Computed values

compound	symmetry	system	theory	remark	largest spin moment on one atom [μB]
MnMoO4	P2/c	(001) surface, 4.7 Å film	PBE	not the ground state	3.800
NaLiCr$_2$F$_8$	#71	-	PBEsol	-	2.315